According to r2SCAN+rVV10, a surface Hf atom (bonded to 3 O and 4 F, and to F of the adsorbate; 2.1 Å below the adsorbate-free surface's top heavy atom) beside intact adsorbed ClF3 on fluorinated monoclinic HfO$_{2}$(-111) surface (18.3 F/nm²) (adsorbed at a surface density of 0.76 × 10¹⁴ per cm²) (remark: the surface is metastable, as it has a lower form; partly dissociated, with a bond stretched by over 18%; a bond of the surface opens) has a shortest bond length Hf-O of 1.96 Å, a longest bond length Hf-O of 2.30 Å, a shortest bond length Hf-F of 2.05 Å, a longest bond length Hf-F of 2.41 Å and a bond length Hf-F (to the adsorbate) of 2.10 Å.